Simulation summary

ZrTi2In5(100) surface (I4/mmm), film thickness 4.3 Å
functional: HSEsol
work function Φ: 4.03 eV

BiO2(001) surface (C2/c), film thickness 14.6 Å
functional: PBEsol+D3(BJ)
work function Φ: 6.29 eV

Mg3RhAg2, (101) film, approximately 9 Å thick, indexed in the ordered unit cell, with Zn on the outermost Ag sites
functional: PBEsol
work function Φ: 3.72 eV

TiCoAl(100) surface (I4mm), film thickness 7.0 Å
functional: HISS
work function Φ: 3.90 eV

Nb3VGa2C2(11-20) surface (P3m1), film thickness 6.1 Å
functional: r2SCAN
work function Φ: 3.57 eV

NbWSSe3 (Pmn21), sheet, 2L
functional: HSE06+D3(BJ)
remark: doubtful
work function Φ: 5.71 eV

TaSi2C3(100) surface (I-4m2), film thickness 6.3 Å
functional: PBEsol
work function Φ: 4.30 eV

Ca4InSb(101) surface (P4/mmm), film thickness 17.2 Å
functional: PBEsol
work function Φ: 2.45 eV

MoCS(010) surface (Cmc21), film thickness 5.0 Å
functional: r2SCAN
work function Φ: 4.64 eV

HfB(001) surface (Cmcm), film thickness 11.2 Å
functional: PBEsol
work function Φ: 3.35 eV

Ir4RhAl5 (P4/mmm), (110) surface, 6.3 Å film
functional: PBEsol
work function Φ: 5.08 eV

Sc6RhAs2(10-10) surface (P-62m), film thickness 6.3 Å
functional: PBEsol
work function Φ: 3.17 eV

Zr2AlN(11-20) surface (R-3m), film thickness 8.0 Å
functional: r2SCAN
work function Φ: 3.23 eV

Ta3Mn(110) surface (P4/mmm), film thickness 6.6 Å
functional: BEEF-vdW
work function Φ: 4.77 eV

Ti2IrRh(001) surface (Cmcm), film thickness 4.3 Å
functional: BEEF-vdW
work function Φ: 4.45 eV

Ir2RhAl8, (001) film, about 11 Å thick (on the ordered crystal's own axes), with Ga for the outermost Al
functional: PBEsol
work function Φ: 4.56 eV

Hf2Ti3CN4(110) surface (I4mm), film thickness 4.4 Å
functional: rMS-RPBEl
work function Φ: 2.67 eV

MoIr2(001) surface (I41/amd), film thickness 11.5 Å
functional: r2SCAN
work function Φ: 5.07 eV

ScNiGa2 (Cmcm), (001) surface, 12.8 Å film
functional: vdW-DF2
work function Φ: 4.29 eV

YFeSi (P4/nmm), (100) surface, 8.0 Å film
functional: PBEsol
work function Φ: 3.68 eV

FePd2Au (P4/mmm), (110) surface, 3.9 Å film
functional: BLYP
work function Φ: 4.47 eV

Sr2PdAg(110) surface (P4/mmm), film thickness 5.3 Å
functional: HSE06
work function Φ: 2.26 eV

Zr2Co2Sn(100) surface (Cmmm), film thickness 7.7 Å
functional: rev-vdW-DF2
work function Φ: 4.11 eV

Y3C(11-20) surface (R-3m), film thickness 5.3 Å
functional: optB88-vdW
work function Φ: 3.08 eV

Hf3Ti2N5 (I4/mmm), (110) surface, 8.8 Å film
functional: r2SCAN+SOC
work function Φ: 2.10 eV

RuCoGa2(110) surface (Fm-3m), film thickness 4.1 Å
functional: PBEsol
work function Φ: 4.74 eV

SnTe3(100) surface (P4/nmm), film thickness 8.8 Å
functional: r2SCAN+SOC
remark: doubtful: the cells may differ in a second way, such as a distortion that only some of them made, so their differences needn't come from the stated change
work function Φ: 4.52 eV

AuAg5Zn6(010) surface (Cmmm), film thickness 19.7 Å
functional: PBEsol
work function Φ: 4.70 eV

CrRh5(10-10) surface (P-62m), film thickness 4.0 Å
functional: PBEsol
work function Φ: 4.50 eV

CaZn2GaSi(100) surface (I-4m2), film thickness 6.0 Å
functional: HSE06
work function Φ: 3.90 eV

LaYAgCu, (110) film, ~8 Å thick
functional: MS1
work function Φ: 3.03 eV

Y3PdAl3Si2(10-10) surface (P-62m), film thickness 5.9 Å
functional: HSEsol
work function Φ: 3.26 eV